Relaxed structures from a DFT study of Pd on Al's site in Ga3AlAs4 (P-43m)

They can include metastable forms and reference structures, such as a clean host or a free molecule. Learned potentials proposed many of the starting structures, and made any amorphous part.

A periodic cell (Al5As24Ga18Pd, charge -3), relaxed in HSE06:
48
Lattice="-5.6712 -5.6712 5.6712 -5.6712 5.6712 5.6712 -5.6712 0 -11.3425" pbc="T T T"
As -7.083 1.365 -7.144
Ga -8.53 2.815 -5.777
Al -5.666 -0.001 -5.719
Ga -8.551 -2.868 -5.613
As -9.962 -4.295 -4.284
As -7.077 -1.388 -4.269
As -9.947 1.431 -4.271
Ga -11.292 -2.87 -2.874
Ga -8.531 0.012 -2.857
Ga -5.682 -2.809 -2.82
Ga -2.816 0.063 -2.831
Ga -11.453 2.812 -2.849
As -9.938 4.23 -1.457
As -7.085 -4.248 -1.389
As -9.954 -1.382 -1.403
As -4.218 -1.433 -1.423
As -12.807 1.366 -1.387
As -7.093 1.426 -1.438
Ga -8.515 -2.796 -0.008
Al -11.38 -0.001 0.029
Al -5.655 -0.004 -0.047
Ga -8.52 2.848 -0.01
As -9.947 -4.245 1.374
As -12.812 -1.432 1.405
As -7.079 -1.379 1.39
As -9.943 1.428 1.426
As -4.227 1.365 1.368
As -7.1 4.225 1.441
Ga -11.356 -2.813 2.805
Ga -2.824 -0.116 2.79
Ga -8.504 0.013 2.842
Ga -14.214 0.062 2.812
Ga -5.578 2.812 2.83
Ga -5.739 -2.87 2.855
As -7.068 -4.294 4.266
As -9.961 -1.389 4.251
As -4.284 -1.445 4.266
As -7.085 1.433 4.252
As -4.303 4.256 4.282
Ga -8.483 -2.868 5.592
Al -11.371 -0.004 5.707
Al -5.683 -0.024 5.663
Pd -5.679 5.662 5.661
Ga -8.502 2.816 5.759
As -7.056 4.256 7.043
As -7.078 -1.448 7.058
As -9.95 1.366 7.125
Ga -8.538 -0.115 8.533

A periodic cell (Al5As24Ga18Pd, charge +3), relaxed in HSE06:
48
Lattice="-5.6712 -5.6712 5.6712 -5.6712 5.6712 5.6712 -5.6712 0 -11.3425" pbc="T T T"
As -7.103 1.43 -7.072
Ga -8.485 -2.819 -5.747
Al -5.686 -0.015 -5.653
Ga -8.516 2.836 -5.603
As -9.936 -4.281 -4.279
As -7.11 -1.447 -4.256
As -9.923 1.386 -4.26
As -4.254 1.41 -4.252
Ga -2.876 -0.078 -2.863
Ga -11.41 -2.83 -2.834
Ga -8.498 -0.026 -2.833
Ga -11.256 2.836 -2.846
Ga -5.676 2.802 -2.83
As -9.913 -1.457 -1.441
As -4.305 -1.419 -1.422
As -12.752 1.431 -1.45
As -7.095 1.396 -1.42
As -9.93 4.262 -1.4
Ga -8.513 -2.869 -0.011
Al -11.332 -0.015 -0.036
Al -5.702 -0.008 0.018
Pd -0.023 -0.005 0.01
Ga -8.515 2.802 -0.012
As -7.113 -1.454 1.422
As -12.726 -1.424 1.404
As -1.444 -1.419 1.409
As -9.933 1.396 1.399
As -4.282 1.433 1.439
As -7.101 4.265 1.383
Ga -5.624 -2.828 2.81
Ga -14.154 -0.083 2.84
Ga -8.532 -0.027 2.813
Ga -11.352 2.802 2.81
Ga -5.778 2.838 2.829
Ga -2.858 0.061 2.85
As -9.919 -1.448 4.236
As -4.258 -1.418 4.238
As -12.78 1.409 4.225
As -7.109 1.385 4.244
As -7.09 -4.284 4.258
Al -11.345 -0.017 5.63
Ga -8.523 2.829 5.582
Ga -8.54 -2.826 5.725
Al -5.682 -0.001 5.665
As -7.109 -1.412 7.09
As -9.937 1.423 7.061
Ga -8.503 0.065 8.476
As -9.949 -1.388 9.938

A periodic cell (Al5As24Ga18Pd, charge -1), relaxed in HSE06:
48
Lattice="-5.6712 -5.6712 5.6712 -5.6712 5.6712 5.6712 -5.6712 0 -11.3425" pbc="T T T"
As -7.147 1.44 -7.084
Al -5.727 0.002 -5.702
Ga -8.539 2.944 -5.707
Ga -8.551 -2.945 -5.639
As -7.128 -1.435 -4.28
As -4.31 1.433 -4.316
As -9.947 1.486 -4.279
As -9.879 -4.438 -4.198
Ga -11.306 -2.939 -2.878
Ga -14.062 -0.014 -2.931
Ga -8.534 0.022 -2.872
Ga -2.916 0.001 -2.927
Ga -11.375 2.936 -2.867
Ga -5.686 -2.821 -2.835
As -9.939 -1.424 -1.45
As -7.037 -4.235 -1.356
As -4.273 -1.397 -1.432
As -12.73 1.432 -1.448
As -7.093 1.412 -1.433
As -9.92 4.264 -1.396
Ga -8.51 -2.805 -0.001
Al -11.333 0.009 -0.01
Al -5.683 0.007 0.011
Ga -8.508 2.825 -0.002
As -12.742 -1.398 1.43
As -7.077 -1.426 1.449
As -9.922 1.414 1.433
As -4.286 1.432 1.443
As -7.096 4.264 1.396
As -1.486 -1.236 1.487
Ga -11.33 -2.821 2.834
Ga -5.707 -2.941 2.874
Ga -14.099 -0.001 2.925
Ga -8.482 0.022 2.87
Ga -2.954 -0.009 2.927
Ga -5.639 2.935 2.862
As -7.139 -4.437 4.198
As -4.318 -1.491 4.315
As -9.891 -1.431 4.278
As -7.068 1.486 4.275
Ga -8.466 -2.942 5.631
Al -11.292 0.006 5.701
Al -5.673 0.014 5.67
Ga -8.473 2.945 5.703
Pd -5.672 5.625 5.671
As -7.025 -1.492 7.023
As -9.867 1.441 7.082
As -9.857 -1.238 9.855

A periodic cell (Al5As24Ga18Pd, charge +1, net moment 2 μB), relaxed in HSE06:
48
Lattice="-5.6712 -5.6712 5.6712 -5.6712 5.6712 5.6712 -5.6712 0 -11.3425" pbc="T T T"
As -7.121 1.437 -7.073
Ga -8.509 -2.872 -5.699
Al -5.698 -0.001 -5.673
Ga -8.519 2.888 -5.645
As -7.115 -1.435 -4.265
As -9.93 1.441 -4.265
As -9.897 -4.326 -4.222
Ga -14.118 0.029 -2.888
Ga -8.509 0.007 -2.851
Ga -2.891 -0.033 -2.887
Ga -11.359 -2.872 -2.844
Ga -5.681 -2.839 -2.846
Ga -11.304 2.885 -2.849
As -7.073 -4.244 -1.402
As -9.919 -1.429 -1.442
As -4.284 -1.406 -1.427
As -15.565 -1.334 -1.446
As -12.735 1.434 -1.447
As -7.087 1.41 -1.424
As -9.916 4.268 -1.396
Ga -8.509 -2.831 -0.003
Al -11.328 0.002 -0.015
Al -5.689 0 0.016
Pd -0.006 0.004 0
Ga -8.505 2.817 -0.004
As -9.944 -4.245 1.397
As -12.732 -1.406 1.425
As -7.096 -1.433 1.441
As -9.922 1.412 1.421
As -4.283 1.435 1.445
As -7.098 4.27 1.394
As -1.456 -1.338 1.452
Ga -5.655 -2.872 2.84
Ga -11.332 -2.837 2.842
Ga -8.505 0.007 2.848
Ga -5.71 2.886 2.845
Ga -14.125 -0.034 2.882
Ga -2.897 0.031 2.885
As -7.126 -4.323 4.222
As -9.901 -1.431 4.262
As -4.279 -1.445 4.275
As -7.084 1.441 4.263
Ga -8.493 2.888 5.641
Ga -8.507 -2.871 5.692
Al -11.318 0.001 5.669
Al -5.673 0.011 5.672
As -7.066 -1.444 7.066
As -9.894 1.437 7.075

A periodic cell (Al5As24Ga18Pd, net moment 3 μB), relaxed in HSE06:
48
Lattice="-5.6712 -5.6712 5.6712 -5.6712 5.6712 5.6712 -5.6712 0 -11.3425" pbc="T T T"
As -7.086 1.419 -7.092
Ga -8.508 -2.829 -5.681
Al -5.669 0.002 -5.674
Ga -8.51 2.838 -5.671
As -9.924 -4.247 -4.254
As -7.088 -1.412 -4.256
As -9.923 1.417 -4.254
Ga -11.348 -2.831 -2.841
Ga -5.674 -2.829 -2.836
Ga -8.502 0.006 -2.837
Ga -2.836 0.003 -2.838
Ga -11.334 2.836 -2.836
As -7.089 -4.247 -1.416
As -9.922 -1.41 -1.419
As -4.254 -1.414 -1.42
As -12.763 1.418 -1.415
As -7.084 1.422 -1.418
As -9.922 4.259 -1.419
Ga -8.507 -2.828 -0.003
Al -11.347 0 0.002
Al -5.67 0.002 -0.002
Pd -0.007 -0.002 0.004
Ga -8.508 2.837 -0.003
As -9.925 -4.246 1.412
As -12.76 -1.416 1.419
As -7.092 -1.41 1.416
As -9.931 1.422 1.416
As -4.252 1.419 1.415
As -7.093 4.257 1.415
Ga -11.341 -2.83 2.833
Ga -5.665 -2.829 2.835
Ga -14.178 0.002 2.833
Ga -8.513 0.005 2.833
Ga -2.833 0.002 2.831
Ga -5.681 2.838 2.834
As -7.089 -4.247 4.248
As -9.926 -1.413 4.253
As -4.256 -1.412 4.254
As -7.091 1.417 4.252
As -4.256 4.252 4.253
Ga -8.503 -2.831 5.675
Al -11.347 0 5.672
Al -5.673 0.002 5.672
Ga -8.506 2.836 5.666
As -7.09 -1.411 7.09
As -9.931 1.417 7.09
As -7.098 4.242 7.095
Ga -8.512 0.004 8.51

A periodic cell (Al5As24Ga18Pd, charge +2, net moment 1 μB), relaxed in DD-RSH-CAM:
48
Lattice="-5.6712 -5.6712 5.6712 -5.6712 5.6712 5.6712 -5.6712 0 -11.3425" pbc="T T T"
As -7.084 1.431 -7.068
Ga -8.487 -2.831 -5.733
Al -5.671 -0.002 -5.653
Ga -8.488 2.859 -5.631
As -9.941 -4.302 -4.316
As -7.105 -1.428 -4.265
As -9.921 1.43 -4.266
As -4.242 1.415 -4.24
Ga -11.378 -2.856 -2.858
Ga -11.287 2.89 -2.868
Ga -2.856 -0.057 -2.832
Ga -8.504 -0.001 -2.841
Ga -5.663 2.824 -2.821
As -12.73 1.448 -1.457
As -7.105 -4.255 -1.438
As -9.918 -1.443 -1.442
As -4.305 -1.409 -1.413
As -15.515 -1.339 -1.441
As -7.083 1.402 -1.409
As -9.922 4.274 -1.4
Ga -8.508 -2.847 -0.003
Al -11.325 0.005 -0.034
Al -5.691 0.002 0.033
Ga -8.505 2.819 -0.003
As -12.71 -1.408 1.408
As -7.095 -1.447 1.443
As -1.507 -1.341 1.449
As -9.926 1.404 1.408
As -7.091 4.277 1.399
As -4.289 1.448 1.453
Ga -14.159 -0.061 2.827
Ga -8.51 -0.001 2.838
Ga -11.353 2.823 2.817
Ga -5.637 -2.859 2.856
Ga -2.899 0.063 2.898
Ga -5.725 2.888 2.862
As -7.084 -4.3 4.323
As -9.915 -1.423 4.261
As -4.281 -1.416 4.275
As -7.092 1.43 4.263
Al -11.346 0.002 5.65
Ga -8.522 2.862 5.625
Ga -8.531 -2.827 5.725
Al -5.673 0.026 5.671
Pd -5.676 5.585 5.673
As -7.064 -1.413 7.066
As -9.929 1.43 7.071
Ga -8.444 0.058 8.441

A periodic cell (Al5As24Ga18Pd, charge +1), relaxed in DD-RSH-CAM:
48
Lattice="-5.6712 -5.6712 5.6712 -5.6712 5.6712 5.6712 -5.6712 0 -11.3425" pbc="T T T"
As -7.085 1.422 -7.075
Ga -8.496 -2.857 -5.728
Al -5.667 -0.001 -5.66
Ga -8.473 2.883 -5.669
As -9.951 -4.36 -4.387
As -12.699 -1.432 -4.313
As -7.115 -1.424 -4.279
As -9.926 1.472 -4.276
As -4.236 1.412 -4.236
Ga -14.051 0.046 -2.951
Ga -11.356 -2.911 -2.902
Ga -5.692 -2.838 -2.855
Ga -8.518 0.015 -2.856
Ga -11.333 2.946 -2.902
Ga -2.845 -0.045 -2.809
As -9.928 -1.455 -1.467
As -15.419 -1.271 -1.479
As -12.71 1.459 -1.477
As -7.112 -4.257 -1.442
As -4.31 -1.409 -1.412
As -7.082 1.403 -1.409
As -9.921 4.272 -1.409
Ga -8.508 -2.835 -0.001
Al -11.325 0.006 -0.046
Al -5.691 0.003 0.044
Ga -8.507 2.823 -0.002
As -12.704 -1.408 1.409
As -9.929 1.402 1.41
As -7.095 4.275 1.409
As -7.083 -1.458 1.467
As -1.595 -1.264 1.479
As -4.307 1.461 1.472
Ga -14.171 -0.05 2.806
Ga -5.658 -2.913 2.901
Ga -11.324 -2.838 2.851
Ga -8.496 0.013 2.853
Ga -2.963 0.054 2.948
Ga -5.683 2.945 2.897
As -9.908 -1.417 4.276
As -4.317 -1.431 4.308
As -7.09 1.472 4.274
As -7.071 -4.358 4.391
Ga -8.524 -2.853 5.718
Al -11.352 0.006 5.659
Al -5.673 0.049 5.67
Ga -8.537 2.886 5.669
Pd -5.671 5.424 5.668
As -9.927 1.42 7.078

A periodic cell (Al5As24Ga18Pd, net moment 1 μB), relaxed in DD-RSH-CAM:
48
Lattice="-5.6712 -5.6712 5.6712 -5.6712 5.6712 5.6712 -5.6712 0 -11.3425" pbc="T T T"
As -7.112 1.448 -7.062
As -9.991 -1.448 -7.02
Ga -8.539 -2.902 -5.674
Al -11.34 0.049 -5.669
Al -5.694 0.012 -5.668
Ga -8.513 2.935 -5.684
Pd -11.34 5.407 -5.67
As -9.964 -4.395 -4.3
As -12.686 -1.45 -4.32
As -7.122 -1.427 -4.28
As -9.936 1.492 -4.27
Ga -14.04 0.04 -2.962
Ga -11.332 -2.905 -2.877
Ga -8.523 0.025 -2.862
Ga -11.352 2.941 -2.859
Ga -5.687 -2.821 -2.841
Ga -2.849 -0.002 -2.85
As -15.457 -1.256 -1.532
As -7.077 -4.246 -1.404
As -9.933 -1.426 -1.449
As -4.281 -1.39 -1.424
As -12.722 1.448 -1.446
As -7.083 1.413 -1.419
As -9.919 4.28 -1.391
Ga -8.505 -2.815 0.001
Al -11.328 0.013 -0.017
Al -5.683 0.007 0.024
Ga -8.503 2.833 0.001
As -9.933 -4.244 1.408
As -12.727 -1.389 1.428
As -9.924 1.417 1.425
As -4.29 1.448 1.446
As -7.09 4.282 1.398
As -7.077 -1.431 1.457
As -1.551 -1.251 1.538
Ga -11.325 -2.821 2.846
Ga -5.673 -2.907 2.881
Ga -14.159 -0.005 2.855
Ga -8.485 0.027 2.866
Ga -5.656 2.94 2.86
Ga -2.968 0.048 2.965
As -7.048 -4.393 4.309
As -9.889 -1.423 4.282
As -7.071 1.493 4.275
Ga -8.472 -2.899 5.673
Al -11.316 0.013 5.674
Ga -8.493 2.936 5.688
As -9.895 1.446 7.069

A periodic cell (Al5As24Ga18Pd, charge -1, net moment 2 μB), relaxed in DD-RSH-CAM:
48
Lattice="-5.6712 -5.6712 5.6712 -5.6712 5.6712 5.6712 -5.6712 0 -11.3425" pbc="T T T"
As -7.077 1.407 -7.093
Ga -8.524 -2.86 -5.664
Al -5.662 0.004 -5.681
Ga -8.5 2.862 -5.719
As -9.966 -4.306 -4.32
As -7.092 -1.403 -4.272
As -9.937 1.464 -4.268
Ga -11.322 -2.873 -2.873
Ga -14.111 -0.011 -2.897
Ga -8.523 0.02 -2.855
Ga -11.388 2.881 -2.851
Ga -5.681 -2.82 -2.835
Ga -2.815 0.023 -2.812
As -15.499 -1.36 -1.488
As -7.095 -4.252 -1.416
As -9.939 -1.408 -1.427
As -4.256 -1.41 -1.418
As -12.751 1.415 -1.418
As -7.083 1.418 -1.421
As -9.923 4.26 -1.423
Ga -8.508 -2.815 -0.002
Al -11.348 0.004 0.002
Al -5.669 0.001 -0.002
Ga -8.507 2.84 -0.002
As -9.922 -4.252 1.413
As -12.76 -1.411 1.415
As -7.078 -1.411 1.427
As -9.932 1.418 1.42
As -4.266 1.415 1.414
As -7.092 4.26 1.421
As -1.516 -1.357 1.486
Ga -11.335 -2.82 2.832
Ga -14.2 0.022 2.809
Ga -5.626 2.88 2.847
Ga -5.692 -2.874 2.872
Ga -8.493 0.02 2.853
Ga -2.904 -0.008 2.894
As -7.052 -4.306 4.32
As -9.926 -1.401 4.269
As -4.301 -1.428 4.297
As -7.078 1.465 4.266
Ga -8.493 -2.857 5.658
Al -11.354 0.006 5.681
Al -5.673 0.027 5.671
Ga -8.514 2.864 5.715
Pd -5.672 5.503 5.669
As -7.042 -1.429 7.043
As -9.937 1.407 7.093

A periodic cell (Al5As24Ga18Pd, charge -2, net moment 1 μB), relaxed in DD-RSH-CAM:
48
Lattice="-5.6712 -5.6712 5.6712 -5.6712 5.6712 5.6712 -5.6712 0 -11.3425" pbc="T T T"
As -7.12 1.395 -7.116
Al -5.703 -0.008 -5.721
Ga -8.539 2.872 -5.748
Ga -8.552 -2.913 -5.628
As -7.101 -1.415 -4.282
As -9.952 1.45 -4.281
As -4.31 1.422 -4.32
As -9.906 -4.364 -4.223
Ga -11.301 -2.908 -2.874
Ga -14.131 -0.074 -2.88
Ga -8.539 0.007 -2.87
Ga -2.883 0.025 -2.896
Ga -11.421 2.864 -2.862
Ga -5.689 -2.822 -2.833
As -7.057 -4.249 -1.367
As -9.954 -1.405 -1.424
As -4.251 -1.42 -1.43
As -12.766 1.389 -1.417
As -7.097 1.408 -1.44
As -9.936 4.237 -1.429
Ga -8.518 -2.808 -0.007
Al -11.361 -0.003 0.01
Al -5.672 -0.003 -0.025
Ga -8.517 2.827 -0.01
As -12.779 -1.421 1.413
As -7.078 -1.404 1.408
As -1.446 -1.337 1.435
As -9.937 1.411 1.425
As -4.265 1.389 1.4
As -7.1 4.236 1.415
Ga -11.347 -2.823 2.818
Ga -5.61 2.865 2.844
Ga -5.73 -2.908 2.854
Ga -2.901 -0.074 2.861
Ga -14.15 0.021 2.879
Ga -8.495 0.008 2.853
As -7.127 -4.36 4.206
As -4.313 -1.477 4.294
As -9.936 -1.411 4.266
As -7.081 1.45 4.263
Ga -8.485 -2.911 5.604
Al -11.336 -0.007 5.706
Al -5.682 -0.009 5.664
Ga -8.491 2.873 5.729
Pd -5.681 5.664 5.661
As -7.051 -1.478 7.03
As -9.913 1.395 7.097
As -9.911 -1.337 9.892

A periodic cell (Al5As24Ga18Pd, charge -3), relaxed in DD-RSH-CAM:
48
Lattice="-5.6712 -5.6712 5.6712 -5.6712 5.6712 5.6712 -5.6712 0 -11.3425" pbc="T T T"
As -7.081 1.363 -7.143
Ga -8.53 2.816 -5.78
Al -5.665 -0.002 -5.723
Ga -8.551 -2.867 -5.612
As -9.964 -4.294 -4.285
As -7.073 -1.384 -4.273
As -9.949 1.431 -4.273
Ga -11.291 -2.868 -2.872
Ga -8.533 0.011 -2.858
Ga -5.683 -2.81 -2.82
Ga -2.816 0.065 -2.831
Ga -11.455 2.811 -2.849
As -9.939 4.23 -1.458
As -7.083 -4.252 -1.385
As -9.958 -1.378 -1.399
As -4.218 -1.432 -1.423
As -12.805 1.364 -1.383
As -7.092 1.423 -1.437
Ga -8.515 -2.797 -0.008
Al -11.382 -0.002 0.033
Al -5.653 -0.004 -0.05
Ga -8.52 2.847 -0.01
As -9.95 -4.25 1.371
As -12.812 -1.431 1.405
As -7.075 -1.375 1.385
As -9.945 1.424 1.425
As -4.228 1.363 1.365
As -7.099 4.225 1.441
Ga -11.355 -2.813 2.805
Ga -2.824 -0.118 2.79
Ga -8.503 0.011 2.843
Ga -14.214 0.064 2.812
Ga -5.576 2.811 2.83
Ga -5.739 -2.867 2.853
As -7.065 -4.294 4.267
As -9.964 -1.386 4.256
As -4.287 -1.442 4.268
As -7.083 1.433 4.255
As -4.306 4.258 4.283
Ga -8.483 -2.867 5.59
Al -11.372 -0.005 5.71
Al -5.682 -0.022 5.663
Pd -5.68 5.663 5.662
Ga -8.502 2.816 5.761
As -7.054 4.256 7.042
As -7.075 -1.444 7.056
As -9.952 1.364 7.124
Ga -8.537 -0.117 8.533

A periodic cell (Al5As24Ga18Pd, charge +3), relaxed in DD-RSH-CAM:
48
Lattice="-5.6712 -5.6712 5.6712 -5.6712 5.6712 5.6712 -5.6712 0 -11.3425" pbc="T T T"
As -7.101 1.427 -7.068
Ga -8.486 -2.822 -5.747
Al -5.687 -0.014 -5.652
Ga -8.518 2.838 -5.605
As -9.937 -4.286 -4.282
As -7.108 -1.445 -4.258
As -9.926 1.384 -4.263
As -4.257 1.407 -4.254
Ga -2.876 -0.078 -2.862
Ga -11.409 -2.833 -2.837
Ga -8.499 -0.026 -2.834
Ga -11.258 2.839 -2.849
Ga -5.677 2.802 -2.83
As -9.916 -1.456 -1.439
As -4.309 -1.415 -1.418
As -12.748 1.428 -1.449
As -7.092 1.394 -1.416
As -9.934 4.267 -1.397
Ga -8.514 -2.87 -0.011
Al -11.331 -0.015 -0.038
Al -5.702 -0.008 0.021
Pd -0.024 -0.002 0.011
Ga -8.515 2.804 -0.012
As -7.111 -1.453 1.42
As -12.722 -1.42 1.4
As -1.44 -1.414 1.404
As -9.935 1.394 1.396
As -4.285 1.431 1.438
As -7.097 4.269 1.38
Ga -5.625 -2.831 2.812
Ga -14.154 -0.083 2.838
Ga -8.531 -0.028 2.813
Ga -11.352 2.803 2.81
Ga -5.776 2.842 2.832
Ga -2.857 0.059 2.85
As -9.92 -1.447 4.238
As -4.261 -1.416 4.241
As -12.776 1.407 4.227
As -7.106 1.382 4.246
As -7.088 -4.29 4.261
Al -11.344 -0.017 5.629
Ga -8.521 2.83 5.583
Ga -8.537 -2.829 5.724
Al -5.682 -0.002 5.665
As -7.106 -1.41 7.088
As -9.94 1.419 7.057
Ga -8.504 0.063 8.476
As -9.954 -1.381 9.944

A periodic cell (Al5As24Ga18Pd, charge -1), relaxed in DD-RSH-CAM:
48
Lattice="-5.6712 -5.6712 5.6712 -5.6712 5.6712 5.6712 -5.6712 0 -11.3425" pbc="T T T"
As -7.148 1.441 -7.081
Al -5.731 0.002 -5.705
Ga -8.542 2.949 -5.708
Ga -8.553 -2.95 -5.638
As -7.128 -1.434 -4.285
As -4.316 1.432 -4.323
As -9.949 1.486 -4.282
As -9.879 -4.447 -4.196
Ga -11.305 -2.942 -2.878
Ga -14.053 -0.013 -2.937
Ga -8.536 0.022 -2.874
Ga -2.92 0 -2.933
Ga -11.377 2.94 -2.87
Ga -5.687 -2.821 -2.837
As -9.943 -1.422 -1.449
As -4.276 -1.395 -1.43
As -12.725 1.432 -1.447
As -7.09 1.408 -1.431
As -9.923 4.265 -1.393
As -7.031 -4.236 -1.349
Ga -8.51 -2.803 -0.001
Al -11.334 0.009 -0.011
Al -5.683 0.006 0.011
Ga -8.508 2.822 -0.002
As -12.739 -1.396 1.428
As -7.073 -1.424 1.449
As -9.924 1.409 1.432
As -4.291 1.432 1.442
As -7.093 4.265 1.392
As -1.489 -1.226 1.49
Ga -11.329 -2.821 2.836
Ga -5.709 -2.944 2.875
Ga -14.095 -0.002 2.931
Ga -8.48 0.021 2.872
Ga -2.962 -0.008 2.933
Ga -5.637 2.94 2.865
As -7.139 -4.446 4.197
As -4.324 -1.493 4.321
As -9.891 -1.43 4.283
As -7.066 1.486 4.278
Ga -8.464 -2.947 5.629
Al -11.289 0.006 5.704
Al -5.673 0.016 5.67
Ga -8.47 2.95 5.704
Pd -5.672 5.622 5.671
As -7.019 -1.494 7.017
As -9.865 1.441 7.08
As -9.855 -1.227 9.852

A periodic cell (Al5As24Ga18Pd, charge +1, net moment 2 μB), relaxed in DD-RSH-CAM:
48
Lattice="-5.6712 -5.6712 5.6712 -5.6712 5.6712 5.6712 -5.6712 0 -11.3425" pbc="T T T"
As -7.117 1.433 -7.07
Ga -8.509 -2.872 -5.699
Al -5.699 0 -5.672
Ga -8.519 2.888 -5.646
As -7.11 -1.431 -4.27
As -9.934 1.437 -4.268
As -4.276 1.422 -4.278
As -9.901 -4.33 -4.226
Ga -14.118 0.027 -2.889
Ga -8.509 0.006 -2.852
Ga -2.891 -0.034 -2.887
Ga -11.359 -2.871 -2.844
Ga -5.681 -2.839 -2.846
Ga -11.304 2.885 -2.849
As -9.924 -1.425 -1.437
As -4.289 -1.402 -1.421
As -15.57 -1.33 -1.441
As -12.73 1.43 -1.443
As -7.083 1.406 -1.421
As -9.921 4.273 -1.391
Ga -8.509 -2.832 -0.004
Al -11.328 0.003 -0.015
Al -5.69 0.002 0.017
Pd -0.006 0.006 0.001
Ga -8.505 2.816 -0.005
As -12.727 -1.402 1.42
As -7.092 -1.429 1.436
As -1.451 -1.334 1.448
As -9.926 1.408 1.418
As -4.287 1.431 1.442
As -7.094 4.274 1.39
Ga -5.655 -2.872 2.839
Ga -11.332 -2.837 2.841
Ga -8.505 0.006 2.847
Ga -5.71 2.886 2.844
Ga -14.125 -0.035 2.882
Ga -2.897 0.03 2.885
As -7.121 -4.327 4.225
As -9.906 -1.427 4.267
As -4.284 -1.44 4.28
As -12.74 1.423 4.273
As -7.079 1.437 4.267
Ga -8.493 2.888 5.641
Ga -8.507 -2.872 5.692
Al -11.318 0.002 5.67
Al -5.673 0.012 5.672
As -7.062 -1.44 7.062
As -9.898 1.433 7.072

A periodic cell (Al5As24Ga18Pd, net moment 3 μB), relaxed in DD-RSH-CAM:
48
Lattice="-5.6712 -5.6712 5.6712 -5.6712 5.6712 5.6712 -5.6712 0 -11.3425" pbc="T T T"
As -7.081 1.414 -7.089
Ga -8.508 -2.829 -5.681
Al -5.67 0.003 -5.674
Ga -8.51 2.838 -5.671
As -9.927 -4.251 -4.257
As -7.084 -1.408 -4.261
As -9.927 1.413 -4.258
Ga -11.348 -2.831 -2.841
Ga -5.674 -2.829 -2.836
Ga -8.502 0.005 -2.837
Ga -2.836 0.002 -2.839
Ga -11.334 2.836 -2.836
As -7.085 -4.251 -1.412
As -9.927 -1.405 -1.413
As -4.259 -1.409 -1.415
As -12.759 1.414 -1.412
As -7.079 1.418 -1.414
As -9.927 4.263 -1.414
Ga -8.507 -2.828 -0.003
Al -11.347 0.001 0.003
Al -5.67 0.003 -0.002
Pd -0.007 -0.001 0.005
Ga -8.508 2.836 -0.003
As -9.929 -4.251 1.408
As -12.756 -1.412 1.414
As -7.088 -1.406 1.412
As -9.934 1.418 1.412
As -4.256 1.415 1.411
As -7.089 4.261 1.411
Ga -11.341 -2.83 2.833
Ga -5.665 -2.829 2.835
Ga -14.178 0.001 2.833
Ga -8.513 0.004 2.833
Ga -2.833 0.001 2.83
Ga -5.681 2.838 2.834
As -7.084 -4.251 4.251
As -9.931 -1.408 4.259
As -4.261 -1.407 4.259
As -7.087 1.413 4.256
As -4.261 4.257 4.259
Ga -8.503 -2.831 5.674
Al -11.347 0.001 5.673
Al -5.674 0.003 5.673
Ga -8.506 2.836 5.665
As -7.086 -1.407 7.085
As -9.935 1.413 7.087
As -7.093 4.246 7.09
Ga -8.512 0.003 8.509
